Simulation summary

With PBEsol, we obtain for LiBiSb₂ (P-3m1) (wavelength: 350, thickness: 10) a reflectivity difference ΔR between polarisations at λ = 350 nm of 2 points.